First-principles data

Fe2Co2PdNi3 (Pmm2), +3% biaxial strain in the (001) plane
functional: MACE-MPA-0 (machine-learned potential)
energy relative to the unstrained structure: 13.37 meV atom⁻¹
average in-plane stress (σxx + σyy)/2 (tensile > 0): 5.292 GPa

rutile GeO2 (P42/mnm), +1.2% biaxial strain in the (001) plane
functional: rigid-ion Morse (force field)
energy relative to the unstrained structure: 4.038 meV atom⁻¹
average in-plane stress (σxx + σyy)/2 (tensile > 0): 5.565 GPa

aurous bromide (AuBr) (P4_2/ncm), -4.5% uniaxial strain along [100]
functional: MACE-MPA-0+D3(BJ) (machine-learned potential)
energy relative to the unstrained structure: 2.147 meV atom⁻¹
uniaxial normal stress (compression negative): -0.558 GPa

Si3GeSn2 (Imm2), +2% uniaxial strain along [010]
functional: DFT (PBE)
energy relative to the unstrained structure: 3.222 meV atom⁻¹
uniaxial normal stress (compression negative): 1.938 GPa

Fe3TeO6 (R3), -0.75% uniaxial strain along [0001]
functional: SevenNet-0 (machine-learned potential)
energy relative to the unstrained structure: 0.196 meV atom⁻¹
uniaxial normal stress (compression negative): -0.748 GPa

klockmannite CuSe (P63/mmc), +1% uniaxial strain along [0001]
functional: PET-OMAD-S (machine-learned potential)
energy relative to the unstrained structure: 0.773 meV atom⁻¹
uniaxial normal stress (compression negative): 1.229 GPa

MnFe2 (C2/m), -0.8% biaxial strain in the (010) plane
functional: MACE-MPA-0 (machine-learned potential)
energy relative to the unstrained structure: 1.137 meV atom⁻¹
average in-plane stress (σxx + σyy)/2 (tensile > 0): -2.259 GPa

Cd4HgSe5 (P3m1), +1.2% biaxial strain in the (0001) plane
functional: DFT (r2SCAN)
energy relative to the unstrained structure: 1.897 meV atom⁻¹
average in-plane stress (σxx + σyy)/2 (tensile > 0): 0.969 GPa

MgZnO2 (R-3m), +2% biaxial strain in the (0001) plane
functional: PET-OMat-S (machine-learned potential)
energy relative to the unstrained structure: 7.930 meV atom⁻¹
average in-plane stress (σxx + σyy)/2 (tensile > 0): 6.252 GPa

Bi2Te2Se (R-3m), -3% biaxial strain in the (0001) plane
functional: GFN1-xTB (tight binding)
energy relative to the unstrained structure: 8.266 meV atom⁻¹
average in-plane stress (σxx + σyy)/2 (tensile > 0): -1.564 GPa

4H-SiC (P63mc), +3.6% biaxial strain in the (0001) plane, other dimensions held
functional: DFT (r2SCAN)
energy relative to the unstrained structure: 47.13 meV atom⁻¹
average in-plane stress (σxx + σyy)/2 (tensile > 0): 19.28 GPa

strontium titanium trioxide (SrTiO3) (R3m), +0.75% biaxial strain in the (11-20) plane
functional: PET-OMat-S+D3(BJ) (machine-learned potential)
energy relative to the unstrained structure: 1.231 meV atom⁻¹
average in-plane stress (σxx + σyy)/2 (tensile > 0): 2.100 GPa